Calculated properties

(110)-oriented Ga3AlP4 surface in I-42m by r²SCAN -> surface formation energy 0.95 J/m2
AgPbF6 in P-1 by r²SCAN (remark: the magnetic order is undecided) -> highest magnetic moment on any atom 0.60 Bohr magnetons, saturation magnetisation μ_0M_s 0.10 T
BaMnGeS4 in Fdd2 by r²SCAN+rVV10 -> highest magnetic moment on any atom 4.17 Bohr magnetons, saturation magnetisation μ_0M_s 0.00 T, energetic preference for ferromagnetism over the lowest-lying alternative ordering -10 meV per magnetic atom
GaAl7N8 in Cm by r²SCAN -> E_f -1.51 eV per atom